First-principles data

| Compound | Symmetry | System | Method | F–host binding energy for a single guest atom [eV] | V(host + one F atom) − V(host) [Å^3] | F-induced change in net cell magnetic moment (one atom added) [Bohr magnetons] |
|---|---|---|---|---|---|---|
| titanium orthosilicate | F-43m | interstitial F | r²SCAN | 0.50 | -76.9 | 1 |
| intermetallic Pt3Cu | Cmmm | interstitial F | MS2 | -1.10 | 7.7 | 0.00 |
| Hf2Se | P63/mmc | interstitial F | r²SCAN | 3.57 | 7.0 | 0.00 |
| Ca2Pt6Ge | C2/m | interstitial F | r²SCAN | 2.29 | 6.2 | 0.00 |